Simulation summary

Formula & Space group & System & Theory & Result \\
\hline
AgTe$_{2}$I & C2 & - & r2SCAN+rVV10 & mass density 5.72 g/cm3; ΔE vs. competing phases 74 meV/atom; cohesive energy (E$_{coh}$) 2.48 eV/atom \\
rubidium silver gold chloride (Rb$_{2}$AgAuCl$_{4}$) & Fmmm & - & HSE06 & theoretical direct band gap 4.30 eV \\
hafnium vanadium fluoride (HfVF$_{8}$) & Cmmm & - & r2SCAN+rVV10 & site magnetic moment (max.) 0.76 μB; J$_{s}$ 0.00 T; FM stabilisation energy against the most favourable competing order -2 meV per magnetic atom \\
AlSiTe$_{3}$ & R$\bar{3}$ & gap: HSE06, wavelength: 589, thickness: 500 & r2SCAN+rVV10 with independent particles and HSE06's gap, at long wavelengths & zero-frequency IPA refractive index n(0) 3.15; IPA birefringence Δn(0) in the static limit 0.535 \\